Calculated properties

an N dangling bond (backed by two Si) with S in place of the N near the interface of Si3N4 on the polar faces of GaN, 2.5 Å into the amorphous Si3N4 from interface 2, the N face, (000-1), of GaN against Si3N4
functional: r²SCAN
remark: one site in one model; shallow levels aren't counted
stable defect charge at E_F − E_V = 0, with E_V that of GaN: 2 e
stable charge q at the GaN conduction-band edge Fermi level position: 0.00 e

V_N–F pair near the SiO2/GaN heterointerface on the polar faces, 3.9 Å into the GaN from its (0001) gallium-face interface with SiO2 (interface 1)
functional: HISS
remark: one site in one model; shallow levels aren't counted
stable defect charge at E_F − E_V = 0, with E_V that of GaN: 2 e
stable charge q at the GaN conduction-band edge Fermi level position: 0.00 e

N vacancy with added H near the Al2SiO5/GaN(0001) interface, 0.8 Å into the GaN from its (000-1) nitrogen-face interface with Al2SiO5 (interface 2)
functional: r²SCAN
remark: one site in one model; shallow levels aren't counted; the passivant doesn't stay bonded at the defect; includes a wider rearrangement of the stack; its depth differs with its charge
stable defect charge at E_F − E_V = 0, with E_V that of GaN: 4 e
stable charge q at the GaN conduction-band edge Fermi level position: 0.00 e

gallium vacancy near the interface of HfO2 with the (0001) surface of GaN, interface 2: N-polar GaN(000-1) against HfO2, site 1.6 Å into GaN with 4 N neighbours
functional: HISS
remark: one site in one model; shallow levels aren't counted; includes a wider rearrangement of the stack; the defect moves or rebonds away from this site
stable defect charge at E_F − E_V = 0, with E_V that of GaN: 4 e
stable charge q at the GaN conduction-band edge Fermi level position: -3 e